DFT results

At the r2SCAN level, the Cr_Si defect in α-quartz silicon dioxide in #154 (total magnetic moment 3 μB for q = -1 and 4 μB for q = -2, metastable configuration at q = -2) (remark: one charge would lose its carrier to a band; this method missed its lab check) shows a (2-/1-) double acceptor level above the valence band of 6.65 eV and a (2-/1-) double acceptor level below the conduction band of -0.04 eV.
According to LAK ΔSCF on r2SCAN geometries, a Ga atom (neighbours O at 1.83, 1.83, 1.84 and 1.89 Å; nearest metal Zn at 2.94 Å; 2.18 Å from the defect) at an O vacancy (charge +2; the missing O was bonded to 3 In and 1 Ga; nearest metals Ga at 2.2 Å, In at 2.2 Å, In at 2.3 Å, In at 2.6 Å and Ga at 3.4 Å) in InGaZnO4 in the amorphous phase (remark: not checked against measurements; a learned potential made the glass; without the cell's charged background, about 0.2 eV higher per unit of positive charge) has a ΔBE(Ga 2p) relative to the Ga mean in the defect-free film of 0.82 eV.
According to r2SCAN+rVV10, a free-standing (201) slab of antipolar orthorhombic (Pbca) HfO2 with 5 cation layers (indexing cell: 10.0 × 5.2 × 5.0 Å, adsorbates: none) (remark: not checked against measurements; it may have no barrier to the lower form; only metastable; the k-mesh can miss a band edge) has a surface ionization potential on the side where the vacuum level lies higher of 6.27 eV, an E_vac − E_VBM at the surface with the lower E_vac of 5.94 eV, an electron affinity χ on the side with the higher vacuum level of 2.49 eV, an electron affinity of the surface with the lower vacuum level of 2.16 eV and a computed electronic band gap (counting any surface states) of 3.78 eV.
According to r2SCAN+rVV10, Pca2₁ Hf0.5Zr0.5O2 with 6.25% Sc on cation sites and 3.12% F on anion sites (σ = 0, Hf15Zr15Sc2O62F2 SQS (one configuration), homogeneous P reversal through Pbcm, O anions traversing the metal planes) (remark: not checked against measurements) has a polarization reversal barrier of 140.1 meV per formula unit, an energy of the polarization-reversed state with respect to the starting state, for a fixed dopant arrangement of 1.1 meV per formula unit and a c-axis spontaneous polarization, half the polarization change on switching of 65.6 μC/cm2.
According to HSE06-D3(BJ)//r2SCAN+rVV10, an inhibitor layer of aniline (bound by aniline + OH* → C6H6N* + H2O) on amorphous Al2O3 with 7.2 OH per 100 Å² of surface (simulation cell cross-section 1.11 nm²) (remark: r2SCAN+rVV10 missed its lab check on layers' densities and losses; one patch of a glass that a learned potential made; the full layer is unfavourable at 200 °C and 100 Pa; the slab has a lower form) has a saturation coverage θ_sat (filled until no sites remain or further molecules gain over 0.6 eV less than the first) of 4.5 molecules per nm².
At the r2SCAN+rVV10//rev-vdW-DF2 level, star-C4 adsorbed on Mo(321) (star-C4: three bare carbon atoms around a fourth) (remark: the same calculation in rev-vdW-DF2 missed its lab check) shows an E_f (vs. CH4(g), H2(g)) of 5.95 eV.
At the PBE0-D3(BJ) level, gaseous SiH2(OH2) shows a permanent electric dipole moment of 4.26 D, a HOMO energy, E_HOMO of -5.73 eV, a computed E_gap (HOMO-LUMO) of 4.31 eV, a zero-point correction of 104.1 kJ mol⁻¹, a S°_298 of 276 J/(mol K) and an ω of the strongest IR band (harmonic) of 1985 cm⁻¹.
At the DD-PBE0 on HSE06 geometries level, interstitial H next to interstitial H in hexagonal La2O3 in P-3m1 (charge -1, spin 1/2, about C2 symmetry, nucleus: H with 6 O at 2.46 to 2.47 Å and 6 La at 2.71 to 2.77 Å, part of the defect and with the most spin) (remark: this charge is never the stable one) shows an isotropic ¹H HFCC a_iso of 1151 MHz, a T(¹H) (A∥ = A_iso + 2T) of 2.31 MHz and a net spin within the atom's Voronoi cell of 0.648 electrons.
At the PBE0-D3(BJ)//ωB97X-D3(BJ) level, the reaction SnH3F(g) + e⁻ → SnH2F(g) + H⁻(g) (remark: not checked against measurements) shows a 0 K thermochemical limit for the reaction of 2.47 eV.
At the B2GP-PLYP-D3(BJ)//ωB97X-D3(BJ) level, the gas-phase dissociation Sn(OH)(dmamp) → Sn(dmamp) + OH (dmamp: 1-dimethylamino-2-methyl-2-propoxo) (remark: not checked against measurements) shows a bond dissociation energy (BDE) at 0 K of 4.17 eV.
At the r2SCAN level, the 12 O atoms (those within 4 Å of the defect) at an O vacancy holding one H (charge +1; as H on metal; the missing O was bonded to 4 In; nearest metals In at 2.2 Å, In at 2.2 Å, In at 2.5 Å, In at 3.1 Å and Zn at 3.4 Å) in amorphous phase of In-Ga-Zn-O with 10:1:1 cation stoichiometry (remark: not checked against measurements; a learned potential made the glass; without the cell's charged background, about 0.2 eV higher per unit of positive charge) shows a mean O 1s binding energy shift in the initial-state approximation, relative to the same atoms without the defect of 0.11 eV.
At the r2SCAN level, cleavage through a sheet of V on Al sites in the (111) plane of aluminum in #225 (3.63 V atoms/nm² (1 per 4 primitive in-plane cells), charge-neutral supercell, cleavage plane between atomic layers 2.30 Å apart, V in the crystal prior to cleavage) shows a q_Bader(V) of 0.34 e, a shortest V-Al interatomic distance of 2.782 Å, an atomic magnetic moment of vanadium of 1.54 Bohr magnetons and an elongation along the sheet normal of -0.06 Å.